DFT results

[r²SCAN+U] Ni6MoO8 in Fm-3m: magnetic moment = 0.1 Bohr magnetons per atom
[r2SCAN] BaIn2O2S2 in P-3m1: theoretical energy band gap = 2.0 eV
[HSE06] Na2LiBe3As3 in R3m: theoretical energy band gap = 1.1 eV
[r²SCAN+U] Li2Co3F8 in P4_332: mass per unit volume = 3.78 g/cm^3, energy relative to competing phases = 39 meV per atom
[r2SCAN] CsCl-type LaHg in Pm-3m: magnetic moment = 0.2 Bohr magnetons per atom
[r²SCANh] TaNbO2N2 in P2_1: atomic volume = 11 Å³/atom
[r2SCAN] potassium tetrafluorocuprate(II) in Cmce: mass per unit volume = 3.35 g/cm^3, energy relative to competing phases = -6 meV per atom, E_coh = 3.86 eV/atom [experimental value: K2CuF4 (phase not stated): density 3.29 g/cm³]
[r2SCAN] Np2Ir3Al in P6_3/mmc: mass per unit volume = 16.70 g/cm^3, energy relative to competing phases = -63 meV per atom, E_coh = 6.51 eV/atom, electronic density of states at the Fermi level N(EF) = 0.68 per eV per atom